Simulation summary

We ran rev-vdW-DF2//r²SCAN+rVV10 on the reaction Si-H* + MoOF4 → Si-F* + MoHOF3 on Si(100)-(2×1), with one H on each dimer atom (1.18 nm² cell) (remark: not checked against measurements) and found that its E(adsorbed products) − E(separated reactants) is -0.20 eV, its reaction energy including product desorption, relative to the separated reactants is 0.19 eV and its E_des of the gaseous product is 0.39 eV. We ran optB88-vdW//rev-vdW-DF2 on AlHBr* dissociation to AlBr* + H* at the (110) surface of molybdenum (remark: this method puts whole depositions too far uphill; a bond is so stretched that an adsorbate may be little more than its pieces) and found that its ΔE_r (each adsorbed species calculated separately) is -0.23 eV.